First-principles data

We ran LAK on r2SCAN geometries on an H that isn't a hydroxyl's at interstitial H (charge 0; with a neutral H atom or a hole on O) in amorphous In-Zn-O with In:Zn = 1:2 (remark: a learned potential made the glass; such forms are almost never the stable ones; some sites aren't minima in HSE06; most sites ionize in HSE06) and found that its site-averaged isotropic hyperfine constant of ¹H (12 sites) is 652 MHz, its ¹H isotropic hyperfine coupling a_iso (lowest of 12 sites) is 295 MHz, its A_iso(¹H) (maximum of 12 sites) is 1186 MHz, its standard deviation (1σ) of the ¹H isotropic hyperfine coupling constant over 12 sites is 214 MHz, its isotropic ¹H hyperfine coupling (mean over the 4 sites where it's bonded to 1 In and 1 Zn) is 656 MHz and its isotropic ¹H hyperfine coupling (mean over the 4 sites where it's bonded to 2 Zn) is 485 MHz.

When an H atom (neighbours Zn at 1.75 Å (which has 3 O), In at 1.87 Å (4 O); nearest O at 2.76 and 2.76 Å; H at 2.13 Å) at an O vacancy holding two H (charge +1; as two H on metals; the missing O was bonded to 2 In, 1 Ga and 1 Zn; nearest metals In at 2.1 Å, Zn at 2.2 Å, Ga at 2.3 Å, In at 2.7 Å and Zn at 3.1 Å) in amorphous InGaZnO₄ is calculated with r2SCAN (remark: a learned potential made the glass; the structure isn't a minimum in HSE06; this form is never the stable one in HSE06), the ¹H a_iso is 58.9 MHz, the principal hyperfine parameter A_ii of ¹H (smallest in magnitude) is 54.7 MHz, the middle eigenvalue of the ¹H hyperfine matrix (ordered by magnitude) is 55.7 MHz and the largest-magnitude eigenvalue of the ¹H hyperfine matrix is 66.3 MHz.

We ran r2SCAN on an H atom (neighbours Ga at 1.64 Å (which has 3 O), Ga at 2.05 Å (3 O); nearest O at 2.56 and 2.73 Å) at an O vacancy holding one H (charge 0; as H on metal; the missing O was bonded to 3 Ga; nearest metals Ga at 1.8 Å, Ga at 2.2 Å, Ga at 2.2 Å, Ga at 3.0 Å and Ga at 3.2 Å) in amorphous Ga₂O₃ (remark: not checked against measurements; a learned potential made the glass; this form is never the stable one in HSE06) and found that its ¹H a_iso is -2 MHz, its principal hyperfine parameter A_ii of ¹H (smallest in magnitude) is -17.2 MHz, its middle eigenvalue of the ¹H hyperfine matrix (ordered by magnitude) is -18.1 MHz and its largest-magnitude eigenvalue of the ¹H hyperfine matrix is 29.3 MHz.